Crystal	Case	Theory	Remark	Mean size of the quadrupole coupling C_Q of ¹⁷O (mean over 8 quenched samples) [MHz]	Mean size of the quadrupole coupling C_Q of ¹⁷O (lowest of 8 quenched samples) [MHz]	Mean size of the quadrupole coupling C_Q of ¹⁷O (highest of 8 quenched samples) [MHz]	Scatter (1σ) of the mean size of the quadrupole coupling C_Q of ¹⁷O (over 8 quenched samples) [MHz]	Mean size of the quadrupole coupling C_Q of ⁶⁷Zn (mean over 8 quenched samples) [MHz]	Mean size of the quadrupole coupling C_Q of ⁶⁷Zn (lowest of 8 quenched samples) [MHz]
low-density amorphous InGaZnO4 (4.75 g/cm³)	undefected	LAK on r2SCAN geometries	such values missed their lab check; a learned potential made the glass	3.96	3.67	4.12	0.13	28.1	24.4